Q: What does r²SCAN+D3(BJ) give for C6H10Te6 [C2] (at 6 GPa)?
A: The average volume per atom is 13 A^3/atom.

Task: estimate the PBEsol+D3 result for CsCdZn3As3 [Pmm2].
Answer: average volume per atom 23 A^3/atom